Calculations on interstitial H in amorphous In-W oxide (In:W = 14:1) (156-atom sample no. 2, Fermi level at the conduction band minimum, against ½H2) with DFT (r2SCAN) (remark: a learned potential made the glass; not checked against measurements; the trap may ionise in a larger cell; includes a lasting rearrangement of the glass) yield a formation energy at the most stable site (charge -1, as a hydroxyl beside two trapped electrons) of 0.27 eV.